r2SCAN with HSE06 band edges predicts that interstitial zinc in Zn4B6O13 (I-43m, no. 217) (remark: further charges may be stable) has a unpaired electrons (charge +2) of 0.00, a unpaired electrons (charge +1) of 1 and a unpaired electrons (charge 0) of 0.00.
r2SCAN+rVV10 with HSE06 band edges predicts that substitutional fluorine on the tellurium site in hexagonal MoTe2 has a unpaired electrons (charge +1) of 0.00 and a unpaired electrons (charge 0) of 1.
r2SCAN with HSE06 band edges gives substitutional chlorine on the oxygen site in B-type Sc2O3 (site 2a at 0 0 0) (remark: further charges may be stable) a unpaired electrons (charge +1) of 0.00 and a unpaired electrons (charge 0) of 1.
r2SCAN with HSE06 band edges gives substitutional chlorine on the sulfur site in AgCu2PS4 (I-42m, no. 121) a unpaired electrons (charge +1) of 0.00, a unpaired electrons (charge 0) of 1 and a unpaired electrons (charge -1) of 0.00.